When a (110)-oriented surface of cubic Pd2AuBi (Fm-3m, cubic) (9.3 Å thick film) is calculated with PBEsol (remark: doubtful), the N(E) within ~0.2 eV of EF is 0.463 states/eV per atom.

When F_O (site 1 of 4) in monoclinic CdSn3O4 (P21/m, monoclinic) (substitution level 1/16) is calculated with r2SCAN+D3(BJ), the cell length a is 7.788 angstrom, the lattice parameter b is 3.696 angstrom, the cell length c is 9.525 angstrom, the mean dopant–neighbour distance over the 4 closest atoms is 2.406 angstrom and the ΔV_atom/V_atom is -1.257 %.

We ran HSEsol+SOC on monoclinic InGa2Te3 (Cm, monoclinic) and found that its calculated Eg^dir is 1.304 eV and its direction-averaged hole mass mh (harmonic mean) is 0.301 m0.

We ran r2SCAN on the (100) surface of V2RhGa (I4/mmm) (4.1 Å film) and found that its surface energy γ is 2.17 J/m2.

We ran rigid-ion Morse (force field) on SrCaAl2O5 (Cm) and found that its modulus of rigidity (Hill average) is 52.81 GPa, its Hill-averaged Young's modulus is 141.1 GPa, its Γ-point frequency of the computational cell's topmost phonon branch is 822.7 cm-1, its Hill-averaged Poisson ratio is 0.336, its longitudinal sound speed in the polycrystalline material is 7.258 km/s and its transverse sound velocity vt of the polycrystalline aggregate is 3.607 km/s.

When ReTe2 (Pa-3) is calculated with PBEsol, the E_f is 0.19 eV atom⁻¹.

We ran HSE06 on tetragonal ScPd4Au3 (I4/mmm, tetragonal) and found that its N(E) within ~0.2 eV of EF is 0.235 states/eV per atom.

We ran r2SCAN+D3(BJ) on P substituting for Te (site 2 of 3) in a sheet of Hf2TaS3Te3 (1 in 9) and found that its work function φ is 4.83 eV.

We ran r2SCAN on neutral V_Ga in tetragonal BaAu2GaSi (P4/nmm, tetragonal) (periodic cell with 30 atoms) and found that its N(E) within ~0.4 eV of EF is 0.510 states/eV per atom.

When cubic CoAsS (cobalt sulfarsenide) (P213, cubic) is calculated with DSH, the photon energy at which the absorption coefficient reaches 10 μm⁻¹ is 2.519 eV, the reflectance at 589 nm is 41.68 %, the refractive index at 589 nm is 4.643, the extinction coefficient at 589 nm is 0.001, the refractive index at 193 nm is 1.838 and the extinction coefficient at 193 nm is 2.674.

We ran r2SCAN+rVV10 on a (100)-oriented surface of orthorhombic ordered In0.4Al0.6Sb (Imm2, orthorhombic) (8.9 Å thick film) and found that its electron affinity (EA) is 3.96 eV.

We ran SCAN+rVV10 on In3Al2AsSb4 (I-4m2) (remark: doubtful: the gap is so narrow that the bands may be crossed or inverted) and found that its calculated E_gap is 0.14 eV.

We ran PET-MAD-S 1.6 (machine-learned potential) on tetragonal CsRbH2Cl4 (I422, tetragonal) and found that its volume is 28.3 Å³ per atom.

When tetragonal Rb2PdH4 (P42/mnm, tetragonal) is calculated with HSE06, the calculated E_gap is 4.32 eV.

When a neutral Si vacancy in V3SiC (Pnma) (40-atom cell, from the pure elements) is calculated with HSE06 (remark: doubtful: it includes the strain energy of another functional's geometry), the ΔEf is 3.98 eV.

We ran GFN1-xTB (tight binding) on NbWS4 (Cm) (remark: doubtful: it relaxed to a cell whose proportions differ from the given one's by over 8%) and found that its N(E) within ~0.4 eV of EF is 0.501 states/eV per atom.

When P_As (site 1 of 3) in tetragonal Sr2AuCu3As4 (P-4m2, tetragonal) (substitution level 1/16) is calculated with AM05, the N(E) within ~0.4 eV of EF is 0.344 states/eV per atom.

When Se_Te (next to 3 Cr and 1 Mn) in rhombohedral Cr3Mn3Te8 (R-3m, rhombohedral) (substitution level 1/16) is calculated with PBEsol, the N(E) within ~0.4 eV of EF is 0.713 states/eV per atom, the spin polarization near the Fermi level is -26.43 %, the net spin magnetization integrated over the cell is 44.74 μB and the max. atomic spin moment ms is 4.079 μB.

When a (11-20)-oriented surface of hexagonal KZnSb (P63/mmc, hexagonal) (6.7 Å thick film) is calculated with HSE06, the mean nearest-neighbor separation is 2.839 angstrom, the slab thickness between the outermost nuclei is 5.000 angstrom and the minimum atomic pair distance r_min is 2.495 angstrom.

When W substituting for Pd in PdAl2 (Fm-3m) (1 in 16) is calculated with TM (remark: doubtful: it includes the strain energy of another functional's geometry), the substitution energy E_sub is 3.86 eV.

We ran r2SCAN+SOC on Ga substituting for Si in CaLa2Si2 (P4/mbm) (1 in 12) and found that its N(E) within ~0.4 eV of EF is 0.516 states/eV per atom.

When As_O (4-fold site) in monoclinic Ba2LaTaO6 (C2/m, monoclinic) (substitution level 1/24) is calculated with PBEsol, the net spin magnetization integrated over the cell is 1 μB and the max. atomic spin moment ms is 0.368 μB.

We ran PBEsol on P substituting for Se in Cd3ZnS2Se2 (Cmm2) (1 in 8) and found that its substitution energy E_sub is 2.04 eV.

We ran PBEsol on a (100)-oriented surface of monoclinic Ti2CoIn (C2/m, monoclinic) (18.5 Å thick film) and found that its N(E) within ~0.2 eV of EF is 0.896 states/eV per atom.